Computed values

formula & system & method & remark & ΔE$_{seg}$(In) relative to the middle of the film, < 0 if favorable [eV per In] \\
\hline
isolated ZnO(0001) slab of 7 cation planes built from the P6_3mc wurtzite phase & 2×2 cell, with 2 × (OH⁻ added on the positive face and H⁺ added on the negative face), doped with 1 In for Zn and 1 N for O per 36 Å² cell, dopants in the outermost cation layer at the polarization's positive face & LDA on r²SCAN+rVV10 geometries & the same calculation in r2SCAN+rVV10 missed its lab check & -0.962 \\
free-standing SnO$_{2}$ in the rutile structure (P42/mnm, (110) slab, thickness = 6 cation layers) & 2×1 lateral cell (43 Å²), no adsorbates, 2 substitutional In at Sn sites and 1 V_O, dopants in the subsurface cation layer & r²SCAN on r²SCAN+rVV10 geometries & the same calculation in r2SCAN+rVV10 missed its lab check & -0.094 \\